Computed values

CdHgZn2Se4 (P3m1)
functional: GGA-PBE
remark: doubtful: it includes the strain energy of another functional's geometry
ΔEf: -0.51 eV atom⁻¹

PbZrPBr, free-standing 2D crystal
functional: GGA-PBE
electronic density of states near the Fermi level (within about 0.2 eV): 0.388 states/eV per atom

Ti4Hf4Si5 (Cmmm), under biaxial strain of +3% in the (001) plane, other dimensions fixed
functional: GGA-PBE
calculated band gap: 0.00 eV

GaPt8Sc2Sb (R3m)
functional: GGA-PBE
electronic density of states near the Fermi level (within about 0.4 eV): 0.461 states/eV per atom